Crystal	Case	Functional	Remark	Result
the aqueous cleavage of the B-O bond of B(OH)2-OPO(OH)2 (a cluster model of borophosphosilicate glass) by water (helped by H3PO4)	3 further explicit waters, etchant at 1 mol/L, associative path	r2SCAN-D4/SMD//B3LYP-D4	this method missed its lab check	Gibbs energy of the reactant complex relative to the separated reactants (25 °C) -22.1 kJ/mol
Al-O cleavage reaction in the wet etch of Al silicate by aqueous OH⁻ (model cluster Al(OH)2(H2O)-OSi(OH)3)	with 3 extra water molecules treated explicitly, 1 mol L⁻¹ etchant, via hydrolysis	PBE0-D3(BJ)/SMD//B3LYP-D4	this method missed its lab check; includes the metal's uptake of water; the metal may hold too few waters; forms with a further bridge, which can be much lower, were left out	Gibbs energy of the reactant complex relative to the separated reactants (25 °C) -74.5 kJ/mol; Gibbs energy of the transition state relative to the separated reactants (Al-O breaks, 25 °C) -15.8 kJ/mol; Gibbs energy of the product complex relative to the separated reactants (25 °C) -60.9 kJ/mol
the aqueous cleavage of the Si-O bond of SiF3-OSi(OH)3 (a cluster model of SiO2) by acid hydrolysis with H3O⁺	1 further explicit water, etchant at 1 mol/L, associative path	ωB97M-V/SMD//B3LYP-D4	this method missed its lab check; with so few waters the separated reactants lie too high, so the etchant seems too reactive	Gibbs energy of the reactant complex relative to the separated reactants (25 °C) 30.4 kJ/mol; Gibbs energy of the first transition state relative to the separated reactants (Si-O forms, 25 °C) 57.3 kJ/mol; Gibbs energy of the first intermediate relative to the separated reactants (adduct, 25 °C) 56.4 kJ/mol; Gibbs energy of the second transition state relative to the separated reactants (2 H transfers, 25 °C) 103.4 kJ/mol; Gibbs energy of the second intermediate relative to the separated reactants (adduct, 25 °C) 73.9 kJ/mol; Gibbs energy of the third transition state relative to the separated reactants (Si-O breaks, 25 °C) 74.4 kJ/mol
H2O2-mediated oxidation of the Si–Si bond of Si(OH)3-Si(SiH3)(GeH3)2 (a molecular model of SiGe) in water	3 additional explicit water molecules, 1 M etchant, stepwise oxidation	r2SCAN-D4/SMD//B3LYP-D4	this method missed its lab check	Gibbs energy of the reactant complex relative to the separated reactants (25 °C) 6.8 kJ/mol; Gibbs energy of the first transition state relative to the separated reactants (Si-O forms and H transfer, 25 °C) 55.5 kJ/mol; Gibbs energy of the intermediate relative to the separated reactants (adduct, 25 °C) 53.7 kJ/mol; Gibbs energy of the second transition state relative to the separated reactants (Si-O forms, Si-Si breaks, O-O breaks and 2 H transfers, 25 °C) 50.6 kJ/mol; Gibbs energy of the product complex relative to the separated reactants (25 °C) -499.7 kJ/mol
aqueous-phase F⁻ attack that cleaves the Si–N bond of the SiN_x model cluster SiF3-N(SiH3)2	1 further explicit water, etchant at 1 mol/L, associative path	DLPNO-CCSD(T)/CBS//B3LYP-D4 plus ωB97M-V/SMD solvation	this method missed its lab check; with so few waters the separated reactants lie too high, so the etchant seems too reactive	Gibbs energy of the reactant complex relative to the separated reactants (25 °C) 32.4 kJ/mol; Gibbs energy of the first intermediate relative to the separated reactants (adduct, 25 °C) -76.8 kJ/mol; Gibbs energy of the second transition state relative to the separated reactants (Si-O forms, 25 °C) -44.7 kJ/mol; Gibbs energy of the second intermediate relative to the separated reactants (adduct, 25 °C) -42.8 kJ/mol; Gibbs energy of the third transition state relative to the separated reactants (H transfer, 25 °C) 4.8 kJ/mol; Gibbs energy of the third intermediate relative to the separated reactants (adduct, 25 °C) -59.0 kJ/mol
Sc-O bond-breaking step in wet etching of Sc2O3 (modeled by the ScCl2(H2O)-OSc(OH)2(H2O) cluster) by liquid water	model with 3 extra explicit waters, bond hydrolysis in pure water	r2SCAN-D4/SMD//B3LYP-D4	this method missed its lab check; includes the metal's uptake of water; the metal may hold too few waters; forms with a further bridge, which can be much lower, were left out	Gibbs energy of the reactant complex relative to the separated reactants (25 °C) -103.9 kJ/mol; Gibbs energy of the transition state relative to the separated reactants (Sc-O breaks, 25 °C) -54.6 kJ/mol; Gibbs energy of the product complex relative to the separated reactants (25 °C) -71.1 kJ/mol
the aqueous cleavage of the Si-O bond of SiF2-O in the ring SiF2O(SiH2O) (a cluster model of strained SiO2) by HF with H3O⁺	3 further explicit waters, etchant at 1 mol/L, its parts already together, associative path	r2SCAN-D4/SMD//B3LYP-D4	this method missed its lab check	Gibbs energy of the reactant complex relative to the separated reactants (25 °C) 32.2 kJ/mol; Gibbs energy of the intermediate relative to the separated reactants (adduct, 25 °C) -41.9 kJ/mol; Gibbs energy of the product complex relative to the separated reactants (25 °C) -100.9 kJ/mol
aqueous oxidation of the Si-Si bond of SiF3-SiH2PH2 (a cluster model of phosphorus-doped silicon) by HO2⁻	3 additional explicit water molecules, 1 M etchant, stepwise oxidation	DLPNO-CCSD(T)/CBS//B3LYP-D4 plus ωB97M-V/SMD solvation	this method missed its lab check	Gibbs energy of the reactant complex relative to the separated reactants (25 °C) 19.9 kJ/mol; Gibbs energy of the intermediate relative to the separated reactants (adduct, 25 °C) -54.2 kJ/mol; Gibbs energy of the second transition state relative to the separated reactants (2 Si-O bonds form, Si-Si breaks, O-O breaks and H transfer, 25 °C) -31.7 kJ/mol; Gibbs energy of the product complex relative to the separated reactants (25 °C) -615.8 kJ/mol
oxidation of the Si-H bond of Si(SiH3)F2-H by H2O2 in HF-containing aqueous solution, Si(SiH3)F2-H modelling Si	microsolvated by 3 additional waters, 1 M etchant with its components preassociated, oxidation via a stepwise route	ωB97M-V/C-PCM//B3LYP-D4	this method missed its lab check	Gibbs energy of the reactant complex relative to the separated reactants (25 °C) 24.1 kJ/mol; Gibbs energy of the intermediate relative to the separated reactants (adduct, 25 °C) 47.1 kJ/mol; Gibbs energy of the second transition state relative to the separated reactants (H-O forms, Si-H breaks, O-O breaks and H transfer, 25 °C) 92.0 kJ/mol; Gibbs energy of the product complex relative to the separated reactants (25 °C) -444.2 kJ/mol
the aqueous cleavage of the Ta-O bond of TaO(OH)2-OTaO(OH)2 (a cluster model of Ta2O5) by H3PO4	2 further explicit waters, etchant at 1 mol/L, a path on which the metal first binds the new group	PBE0-D3(BJ)/SMD//B3LYP-D4	this method missed its lab check; includes the metal's uptake of water; the metal may hold too few waters; forms with a further bridge, which can be much lower, were left out	Gibbs energy of the reactant complex relative to the separated reactants (25 °C) -54.6 kJ/mol; Gibbs energy of the first transition state relative to the separated reactants (Ta-O forms, 25 °C) -45.4 kJ/mol; Gibbs energy of the first intermediate relative to the separated reactants (with the bond whole and a new group other than water on the metal, 25 °C) -82.6 kJ/mol; Gibbs energy of the second transition state relative to the separated reactants (Ta-O forms, 25 °C) -78.8 kJ/mol; Gibbs energy of the second intermediate relative to the separated reactants (with the bond whole and a new group other than water on the metal, 25 °C) -100.8 kJ/mol; Gibbs energy of the third transition state relative to the separated reactants (Ta-O breaks, 25 °C) -36.4 kJ/mol
HF2⁻-mediated cleavage of the Si-O bond of Si(OH)3-OH in water	plus 4 explicit H2O, etchant conc. 1 M, proceeding associatively	r2SCAN-D4/SMD//B3LYP-D4	this method missed its lab check	Gibbs energy of the reactant complex relative to the separated reactants (25 °C) -0.5 kJ/mol; Gibbs energy of the first transition state relative to the separated reactants (Si-F forms and H transfer, 25 °C) 40.7 kJ/mol; Gibbs energy of the first intermediate relative to the separated reactants (adduct, 25 °C) 26.0 kJ/mol; Gibbs energy of the second intermediate relative to the separated reactants (adduct, 25 °C) 15.2 kJ/mol; Gibbs energy of the third transition state relative to the separated reactants (Si-O breaks, 25 °C) 18.3 kJ/mol; Gibbs energy of the product complex relative to the separated reactants (25 °C) -14.3 kJ/mol
cleavage of the Si–Ge bond by aqueous HF2⁻ in the Si(GeH3)(OH)2-GeH3 cluster model of SiGe	plus 2 explicit H2O, etchant conc. 1 M, proceeding associatively	LC-ωPBE-D3(BJ)/SMD//B3LYP-D4	this method missed its lab check	Gibbs energy of the reactant complex relative to the separated reactants (25 °C) 17.9 kJ/mol; Gibbs energy of the first transition state relative to the separated reactants (Si-F forms, 25 °C) 52.7 kJ/mol; Gibbs energy of the first intermediate relative to the separated reactants (adduct, 25 °C) 35.5 kJ/mol; Gibbs energy of the second transition state relative to the separated reactants (Si-Ge breaks, 25 °C) 58.9 kJ/mol; Gibbs energy of the second intermediate relative to the separated reactants (with the bond broken and a new group on the center, 25 °C) 37.3 kJ/mol; Gibbs energy of the third transition state relative to the separated reactants (3 H transfers, 25 °C) 40.6 kJ/mol
aqueous cleavage of the Si-O bond of Si(NH2)2(OH)-OSiH3 (a cluster model of silicon oxynitride) by HO2⁻ (keeping its O-O bond)	plus 3 explicit H2O, etchant conc. 1 M, proceeding associatively	ωB97M-V/C-PCM//B3LYP-D4	this method missed its lab check	Gibbs energy of the reactant complex relative to the separated reactants (25 °C) 1.3 kJ/mol; Gibbs energy of the first transition state relative to the separated reactants (Si-O forms and H transfer, 25 °C) 46.0 kJ/mol; Gibbs energy of the first intermediate relative to the separated reactants (adduct, 25 °C) 11.5 kJ/mol; Gibbs energy of the second transition state relative to the separated reactants (H transfer, 25 °C) 19.5 kJ/mol; Gibbs energy of the second intermediate relative to the separated reactants (adduct, 25 °C) -4.7 kJ/mol; Gibbs energy of the third transition state relative to the separated reactants (Si-O forms, 25 °C) 43.6 kJ/mol
aqueous cleavage of the Si-O bond of Si(OPO(OH)2)(OSiH3)2-OSiH3 (a cluster model of SiO2) by H3PO4	plus 3 explicit H2O, etchant conc. 1 M, proceeding associatively	ωB97M-V/SMD//B3LYP-D4	this method missed its lab check	Gibbs energy of the reactant complex relative to the separated reactants (25 °C) -8.3 kJ/mol
oxidative attack of H2O2 on the In–As bond of the In(OH)2(H2O)–AsH2 cluster model of InAs in water	4 additional explicit water molecules, 1 M etchant, stepwise oxidation	PBE0-D3(BJ)/SMD//B3LYP-D4	this method missed its lab check; includes the metal's uptake of water; the metal may hold too few waters	Gibbs energy of the reactant complex relative to the separated reactants (25 °C) -24.8 kJ/mol; Gibbs energy of the first transition state relative to the separated reactants (As-O forms, O-O breaks and 2 H transfers, 25 °C) 78.7 kJ/mol; Gibbs energy of the first intermediate relative to the separated reactants (with the bond whole and no new group other than water on the metal after the oxidant has split, 25 °C) -252.8 kJ/mol; Gibbs energy of the second transition state relative to the separated reactants (2 H transfers, 25 °C) -242.7 kJ/mol; Gibbs energy of the second intermediate relative to the separated reactants (with the bond whole and no new group other than water on the metal after the oxidant has split, 25 °C) -268.9 kJ/mol; Gibbs energy of the product complex relative to the separated reactants (25 °C) -268.7 kJ/mol
the aqueous oxidation of the Si-Si bond of SiF3-SiH3 (a cluster model of silicon) by H2O2 with F⁻	3 further explicit waters, etchant at 1 mol/L, its parts already together, multistep oxidation	LC-ωPBE-D3(BJ)/SMD//B3LYP-D4	this method missed its lab check	Gibbs energy of the reactant complex relative to the separated reactants (25 °C) 25.0 kJ/mol; Gibbs energy of the first intermediate relative to the separated reactants (adduct, 25 °C) -27.1 kJ/mol; Gibbs energy of the second intermediate relative to the separated reactants (adduct, 25 °C) 23.4 kJ/mol; Gibbs energy of the third transition state relative to the separated reactants (Si-O forms, Si-Si breaks, O-O breaks and H transfer, 25 °C) 53.0 kJ/mol; Gibbs energy of the product complex relative to the separated reactants (25 °C) -562.9 kJ/mol
wet-chemical oxidation of silicon by an aqueous HF/H2O2 mixture as modeled at the Si-Si bond of the SiH2(OH)-SiH3 cluster	microsolvated by 3 additional waters, 1 M etchant with its components preassociated, oxidation via a stepwise route	DLPNO-CCSD(T)/CBS//B3LYP-D4 plus ωB97M-V/SMD solvation	this method missed its lab check	Gibbs energy of the reactant complex relative to the separated reactants (25 °C) 20.8 kJ/mol; Gibbs energy of the first transition state relative to the separated reactants (Si-O forms and 5 H transfers, 25 °C) 79.3 kJ/mol; Gibbs energy of the intermediate relative to the separated reactants (adduct, 25 °C) 45.9 kJ/mol; Gibbs energy of the second transition state relative to the separated reactants (Si-O forms, Si-Si breaks, O-O breaks and 2 H transfers, 25 °C) 101.8 kJ/mol; Gibbs energy of the product complex relative to the separated reactants (25 °C) -519.6 kJ/mol
aqueous cleavage of the Si-O bond of Si(CH3)2-O in the ring Si(CH3)2O(SiH2O) (a cluster model of a low-k organosilicate) by water	microsolvated by 3 additional waters, in pure water, associative channel	ωB97M-V/C-PCM//B3LYP-D4	this method missed its lab check	Gibbs energy of the reactant complex relative to the separated reactants (25 °C) 29.1 kJ/mol; Gibbs energy of the first transition state relative to the separated reactants (Si-O forms, 25 °C) 32.3 kJ/mol; Gibbs energy of the intermediate relative to the separated reactants (adduct, 25 °C) 28.9 kJ/mol; Gibbs energy of the second transition state relative to the separated reactants (Si-O breaks, 25 °C) 64.5 kJ/mol; Gibbs energy of the product complex relative to the separated reactants (25 °C) -83.9 kJ/mol
the aqueous cleavage of the Si-N bond of Si(OH)3-NHSi(CH3)3 (a cluster model of SiCN) by water (helped by H3PO4)	3 further explicit waters, etchant at 1 mol/L, associative path	LC-ωPBE-D3(BJ)/SMD//B3LYP-D4	this method missed its lab check	Gibbs energy of the reactant complex relative to the separated reactants (25 °C) -9.1 kJ/mol; Gibbs energy of the first transition state relative to the separated reactants (Si-O forms, 25 °C) 27.8 kJ/mol; Gibbs energy of the first intermediate relative to the separated reactants (adduct, 25 °C) 20.8 kJ/mol; Gibbs energy of the second intermediate relative to the separated reactants (adduct, 25 °C) 14.8 kJ/mol; Gibbs energy of the third transition state relative to the separated reactants (Si-N breaks, 25 °C) 32.8 kJ/mol; Gibbs energy of the product complex relative to the separated reactants (25 °C) -63.0 kJ/mol
the aqueous oxidation of the Ge-Ge bond of GeH(GeH3)2-GeH3 (a cluster model of germanium) by ClO⁻	3 further explicit waters, etchant at 1 mol/L, one-step oxidation	PBE0-D3(BJ)/SMD//B3LYP-D4	this method missed its lab check	Gibbs energy of the reactant complex relative to the separated reactants (25 °C) 25.9 kJ/mol; Gibbs energy of the transition state relative to the separated reactants (2 Ge-O bonds form, Ge-Ge breaks and O-Cl breaks, 25 °C) 110.1 kJ/mol; Gibbs energy of the product complex relative to the separated reactants (25 °C) -275.8 kJ/mol
cleavage of the Si–N bond by aqueous HF2⁻ in the SiF3-N(CH3)2 cluster model of SiCN	plus 3 explicit H2O, etchant conc. 1 M, proceeding associatively	PBE0-D3(BJ)/SMD//B3LYP-D4	this method missed its lab check	Gibbs energy of the reactant complex relative to the separated reactants (25 °C) 33.1 kJ/mol; Gibbs energy of the first transition state relative to the separated reactants (Si-F forms and H transfer, 25 °C) 43.0 kJ/mol; Gibbs energy of the first intermediate relative to the separated reactants (adduct, 25 °C) -1.5 kJ/mol; Gibbs energy of the second transition state relative to the separated reactants (2 H transfers, 25 °C) 3.8 kJ/mol; Gibbs energy of the second intermediate relative to the separated reactants (adduct, 25 °C) -50.9 kJ/mol; Gibbs energy of the third transition state relative to the separated reactants (Si-F forms, 25 °C) -31.3 kJ/mol
aqueous-phase oxidation of SiF2-Si at its Si-Si bond (edge site, H-passivated Si10 cluster, (100) model) by H2O2 with HCl	microsolvated by 3 additional waters, 1 M etchant with its components preassociated, oxidation via a stepwise route	r2SCAN-D4/SMD//B3LYP-D4	this method missed its lab check	Gibbs energy of the reactant complex relative to the separated reactants (25 °C) 29.0 kJ/mol; Gibbs energy of the intermediate relative to the separated reactants (adduct, 25 °C) 54.5 kJ/mol; Gibbs energy of the second transition state relative to the separated reactants (2 Si-O bonds form, Si-Si breaks, O-O breaks and H transfer, 25 °C) 44.1 kJ/mol; Gibbs energy of the product complex relative to the separated reactants (25 °C) -490.2 kJ/mol
aqueous cleavage of the Si-N bond of Si(OPO(OH)2)(OH)2-NHSiH3 (a cluster model of nitride in phosphoric acid) by water (helped by NH3)	plus 3 explicit H2O, etchant conc. 1 M, proceeding associatively	LC-ωPBE-D3(BJ)/SMD//B3LYP-D4	this method missed its lab check	Gibbs energy of the reactant complex relative to the separated reactants (25 °C) -60.6 kJ/mol; Gibbs energy of the first transition state relative to the separated reactants (Si-O forms and H transfer, 25 °C) -9.5 kJ/mol; Gibbs energy of the intermediate relative to the separated reactants (adduct, 25 °C) -50.1 kJ/mol; Gibbs energy of the second transition state relative to the separated reactants (Si-N breaks, 25 °C) -41.5 kJ/mol; Gibbs energy of the product complex relative to the separated reactants (25 °C) -85.7 kJ/mol
the aqueous cleavage of the B-O bond of B(OH)2-OSi(OH)3 (a cluster model of borosilicate glass) by F⁻	1 further explicit water, etchant at 1 mol/L, associative path	ωB97M-V/C-PCM//B3LYP-D4	this method missed its lab check; with so few waters the separated reactants lie too high, so the etchant seems too reactive	Gibbs energy of the reactant complex relative to the separated reactants (25 °C) -34.7 kJ/mol; Gibbs energy of the first transition state relative to the separated reactants (B-F forms, 25 °C) 2.2 kJ/mol; Gibbs energy of the intermediate relative to the separated reactants (adduct, 25 °C) -38.2 kJ/mol; Gibbs energy of the second transition state relative to the separated reactants (B-O breaks, 25 °C) 45.0 kJ/mol; Gibbs energy of the product complex relative to the separated reactants (25 °C) -34.3 kJ/mol